r2SCAN+U run on TaTi2Sr3O9 (P-3m1, no. 164) (remark: metallic, and in good metals electrons carry most of the heat) finished: ratio of bulk to shear moduli (K/G) = 1.71, speed of longitudinal sound waves = 7.28 km/s, transverse speed of sound = 4.18 km/s, mean sound speed = 4.64 km/s, Debye temperature θ_D = 596 K, minimum lattice thermal conductivity = 1.6 W/(m K)
hybrid DFT (HSE06) run on MnK2GeBr6 (R-3, no. 148) finished: calculated band-gap energy = 3.17 eV
DFT (r2SCAN) run on Ta3Ti2B6 (Cmmm, no. 65) finished: C11 = 597 GPa, C12 = 105 GPa, C13 = 162 GPa, C22 = 574 GPa, C23 = 136 GPa, C33 = 507 GPa
r2SCAN+rVV10 run on Sr2RhBiN (P4/mmm) finished: density of states at the Fermi level with spin-orbit coupling = 0.46 per eV per atom
hybrid DFT (HSE06) run on Zr2Li3NaS6 (C2/m, no. 12) finished: calculated band-gap energy = 2.08 eV
r2SCAN+U+rVV10 run on CsTl2MnBr8 (P2/m) finished: calculated E_g (with SOC) = 0.00 eV
DFT (r2SCAN) run on Sn2InBa2 (C2/m, no. 12) finished: n(Sn 5s) per atom summed over filled states = 1.6, normalized first moment of the occupied Sn 5s projected density of states about E_F = -7.05 eV, n(Sn 5p) per atom summed over filled states = 3.4, normalized first moment of the occupied Sn 5p projected density of states about E_F = -1.90 eV
DFT (r2SCAN) run on SnInMg3 (P2_1/m, no. 11) finished: mean net atomic charge of Mg from Bader analysis = 1.33 e, mean net atomic charge of In from Bader analysis = -2.16 e, mean net atomic charge of Sn from Bader analysis = -1.82 e